Simulation summary

According to PBEsol, tetragonal CuAl [No. 131] (remark: doubtful) has a near-Fermi-level density of states (DOS, window half-width ≈ 0.2 eV) of 0.259 states/eV per atom. At the vdW-DF-cx level, orthorhombic VRh2Pt [No. 40] shows a near-Fermi-level density of states (DOS, window half-width ≈ 0.2 eV) of 0.775 states/eV per atom. At the HSE06 level, trigonal NbWC [No. 156] shows a near-Fermi-level density of states (DOS, window half-width ≈ 0.2 eV) of 0.303 states/eV per atom and a mean carrier speed at the Fermi energy of 7.446 10⁵ m/s. At the LDA level, tetragonal NbFePt2 [No. 123] shows a near-Fermi-level density of states (DOS, window half-width ≈ 0.2 eV) of 0.666 states/eV per atom, a mean carrier speed at the Fermi energy of 2.877 10⁵ m/s, a spin polarization near the Fermi level of -31.97 % and a maximum local spin moment of 0.869 μB. At the LDA level, rhombohedral BaAg2Al [No. 166] shows a near-Fermi-level density of states (DOS, window half-width ≈ 0.2 eV) of 0.546 states/eV per atom and a mean carrier speed at the Fermi energy of 5.775 10⁵ m/s. At the rSCAN level, tetragonal CaZrCo2 [No. 123] (remark: doubtful) shows a near-Fermi-level density of states (DOS, window half-width ≈ 0.2 eV) of 0.651 states/eV per atom and a mean carrier speed at the Fermi energy of 3.731 10⁵ m/s. According to PBEsol, LaIrAs [I41md] (+2% biaxial strain in the (100) plane) has a near-Fermi-level density of states (DOS, window half-width ≈ 0.2 eV) of 0.575 states/eV per atom, a strain energy of 9.016 meV/atom and a mean biaxial stress (tension positive) of 3.219 GPa. At the MS-PBEl level, SrAg2Au2 [I4/mmm] shows a near-Fermi-level density of states (DOS, window half-width ≈ 0.2 eV) of 0.385 states/eV per atom. At the revTPSS level, Pd2B [C2/m] shows a near-Fermi-level density of states (DOS, window half-width ≈ 0.2 eV) of 0.359 states/eV per atom. According to AM05, FeIr7 [Fm-3m] (remark: not the ground state; doubtful) has a near-Fermi-level density of states (DOS, window half-width ≈ 0.2 eV) of 1.077 states/eV per atom. According to HSE06, AgZr3 [I4/mmm] (on the lattice of MgZr3) has a near-Fermi-level density of states (DOS, window half-width ≈ 0.2 eV) of 1.010 states/eV per atom and a mean carrier speed at the Fermi energy of 2.971 10⁵ m/s. According to HSE06, hexagonal close-packed rhodium has a near-Fermi-level density of states (DOS, window half-width ≈ 0.2 eV) of 1.155 states/eV per atom and a mean carrier speed at the Fermi energy of 6.174 10⁵ m/s. At the r²SCAN level, cubic VRu3 [No. 221] shows a near-Fermi-level density of states (DOS, window half-width ≈ 0.2 eV) of 1.093 states/eV per atom, a mean carrier speed at the Fermi energy of 4.540 10⁵ m/s, a direction-averaged Drude plasma frequency of 7.859 eV and a direction-averaged resistivity scaling figure of merit (ρ0λ) of 4.736 10⁻¹⁶ Ω m². At the vdW-DF2 level, Ru7Rh [P-6m2] shows a near-Fermi-level density of states (DOS, window half-width ≈ 0.2 eV) of 1.017 states/eV per atom. According to AM05, orthorhombic Cu2SnTe3 [No. 44] ((010)-plane biaxial strain: +1%) has a near-Fermi-level density of states (DOS, window half-width ≈ 0.2 eV) of 0.145 states/eV per atom. According to LDA (VWN), cubic ZrTaMo2 [No. 225] (fixed ZrTaNb2 cell) has a near-Fermi-level density of states (DOS, window half-width ≈ 0.2 eV) of 1.362 states/eV per atom and a mean carrier speed at the Fermi energy of 4.723 10⁵ m/s.